Within r2SCAN+rVV10, Al3Bi4Ta3 (P3m1, no. 156) is found to have a total magnetic moment per atom of 0.00 μ_B/atom.